Simulation summary

An O atom (bonded to 2 Ga and 1 Zn at 1.83 to 1.95 Å) in a-In–Ga–Zn–O with cation ratio In:Ga:Zn = 1:3:2 (defect-free, quenched sample 2) was studied in r2SCAN with semicore states (remark: such values missed their lab check; a learned potential made the glass), where its C_Q(¹⁷O) equals 5.09 MHz. An O atom (bonded to 3 In and 1 Ga; 3.04 Å from the defect) at interstitial H (charge +1; as a hydroxyl; nearest metals In at 2.5 Å, In at 2.6 Å, In at 2.8 Å, In at 2.9 Å and In at 2.9 Å) in amorphous In-Ga oxide (In:Ga = 3:1) was studied in DFT-r2SCAN (remark: such values missed their lab check; a learned potential made the glass), where its C_Q(¹⁷O) equals 2.42 MHz and its quadrupolar asymmetry parameter η$_{Q}$ equals 0.34. Within LAK on r2SCAN geometries, an O atom (bonded to 4 In; 3.74 Å from the defect) at interstitial H (charge +1; as a hydroxyl; nearest metals Zn at 2.4 Å, Zn at 2.4 Å, In at 2.6 Å, Zn at 2.8 Å and Zn at 2.9 Å) in amorphous In-Ga-Zn oxide (In:Ga:Zn = 3:1:1) (remark: such values missed their lab check; a learned potential made the glass) is found to have a C_Q(¹⁷O) of 2.87 MHz. Within LAK on r2SCAN geometries, an O atom (bonded to 4 Zn at 1.92 to 2.03 Å) in amorphous In-Zn-O with In:Zn = 1:5 (defect-free, quenched sample 2) (remark: such values missed their lab check; a learned potential made the glass) is found to have a C_Q(¹⁷O) of -2.20 MHz.